Calculated properties

Q: What does r²SCAN give for N trapped at a vacancy of Si in NiSi [Pnma] (N next to 2 Si and 2 Ni, one Ni atom moved from its own site to a site of Si)?
A: The vibrational energy ħω of N in the fixed host (lowest of three modes) is 66 meV, the vibrational energy ħω of N in the fixed host (middle of three modes) is 73 meV and the vibrational energy ħω of N in the fixed host (highest of three modes) is 93 meV.

Q: What does r2SCAN+rVV10 give for initially bare amorphous HfO2, after adsorbing 7.5 HCl per nm² (1.20 nm² cell) (remark: a rebuilt layer, which a real surface needn't reach; one patch of a glass that a learned potential made)?
A: The mean Bader charge (added H bonded to 1 O) is 0.62 e and the mean H-O bond length (added H bonded to 1 O) is 0.974 Å.

Q: What does r2SCAN on r2SCAN+rVV10 geometries give for a C atom (bonded to H, N and C; one of 2 alike) of gaseous pyridine (isolated molecule)?
A: The Bader charge of C (ground state) is 0.57 e and the Bader charge of C (with the core hole, counting its charge) is -0.69 e.

Task: estimate the LDA result for scandium-doped wurtzite GaN (41.7% of cation sites) ((0001) film at -2% biaxial strain, one quasi-random Ga28Sc20N48 cell, single domain) (remark: the same calculation in r2SCAN+rVV10 missed its lab check).
Answer: piezoelectric constant d33,f of a clamped film (along its normal) 5.11 pm/V

Task: estimate the r2SCAN with HSE06 band edges result for silicon at an interstitial site in B-diniobium pentoxide [C2/c] (in the growth that favours it most, with chemical potentials relative to the elements of -2.67 eV for Si) (remark: a lower state may be missing; not checked against measurements).
Answer: formation energy with Fermi level at valence band top (charge +4) -11.82 eV and formation energy with Fermi level in mid gap -3.70 eV

Task: estimate the RPBE//rev-vdW-DF2 result for the loss of CH₃C(CH₂)CH₃ from Ti(CH₃C(CH₂)CH₃)(CH₃)Cl₂* to form Ti(CH₃)Cl₂* + CH₃C(CH₂)CH₃* on γ-TiAl(110) (Al-terminated) (remark: no saddle, as the path falls straight to the products; the top lies below the separated reactants or products).
Answer: energy of the proposed path's top above the adsorbed reactant -0.36 eV

Q: What does transition-state theory on PBEsol give for a single Ru adatom at a B step (with a triangular microfacet), with Mg in every third site of its edge, of Ru(0001) (remark: the same calculation in r2SCAN+rVV10 missed its lab check on barriers; the adatom is metastable, as it's lower once it enters or rearranges the surface; functionals disagree on its spin; the added element's arrangement is assumed; the prefactor is assumed, and may be tenfold off)?
A: The rate per path of descending the step by exchange (25 °C) is 750 s⁻¹, the rate per path of descending the step by exchange (100 °C) is 65000 s⁻¹, the rate per path of descending the step by exchange (250 °C) is 1.1e+07 s⁻¹ and the rate per path of descending the step by exchange (400 °C) is 1.8e+08 s⁻¹.

Task: estimate the HSE06 on r2SCAN geometries result for a Zn atom (neighbours O at 1.93, 1.94, 2.04 and 2.08 Å; nearest metal Zn at 2.90 Å; 2.61 Å from the defect) at interstitial H (charge +1; as a hydroxyl; nearest metals Zn at 2.3 Å, Ga at 2.5 Å, Zn at 2.6 Å, Ga at 2.7 Å and Zn at 3.4 Å) in amorphous InGaZnO4 (remark: such values missed their lab check; a learned potential made the glass).
Answer: quadrupole coupling C_Q of ⁶⁷Zn -32.6 MHz and field-gradient asymmetry η 0.21

Q: What does rev-vdW-DF2 give for CH3C(CH)CH2 adsorbed on Mo(110)?
A: The net Bader charge on the adsorbate is -1.06 e, the work function change on adsorption (one adsorbate per 1.12 nm²) is -0.49 eV and the highest harmonic wavenumber of the adsorbate is 3012 cm-1.

Q: What does ωB97M-V//ωB97X-D3(BJ) give for the gas-phase dissociation InF3(NCMe)⁺ → InF2(NCMe)⁺ + F (NCMe: acetonitrile) (remark: not checked against measurements)?
A: The dissociation energy at 0 K is 0.58 eV.

Task: estimate the ωB97M-V/C-PCM//B3LYP-D4 result for CH₃C(O)OOH + Si(GeH₃)₄ → CH₃COOH + Si(GeH₃)₃(OGeH₃) (in water) (undissociated molecules at 1 mol/L in pure water, no explicit solvent) (remark: checked against only a few measurements).
Answer: Gibbs energy of reaction at 25 °C -398.1 kJ/mol

Task: estimate the binary-encounter-Bethe (BEB) theory on Hartree-Fock orbitals with an ωB97M-V threshold result for gaseous SnMe3(SiMe3) (name: trimethyl(trimethylsilyl)tin) (remark: not checked against measurements).
Answer: peak total electron-impact ionization cross section 25.1 Å² and electron energy at the peak of the ionization cross section 68 eV